Calculated properties

La₄TeSe₃Cl₄ (Fmm2, orthorhombic); SevenNet-0+D3(BJ) (machine-learned potential) (remark: doubtful: the cell and its end members may not have kept one structure); E_mix (ref. LaSeCl and LaTeCl, both Pmmn): 17.31 meV/atom
La₂TeSeCl₂ (Pmm2, orthorhombic); DFT-LDA (remark: doubtful: it includes the strain energy of another functional's geometry); E_mix (ref. LaSeCl and LaTeCl, both Pmmn): 47.86 meV/atom